Sb2As2Se3 (R-3m), (10-17) surface by r²SCAN+D4 → E_vac − EF 4.46 eV
Zn2Fe4Ba3As4P2 (#119) by DFT (r2SCAN) → V/N 21.3 Å³ per atom
Sr3Tm2Si5 (strontium thulium silicide) (#11) by DFT (r2SCAN) → energy relative to competing phases 77 meV atom⁻¹, density of states at the Fermi level 0.46 per eV per atom
In2GeO2 (#11) by DFT (r2SCAN) → formation enthalpy -1.11 eV per atom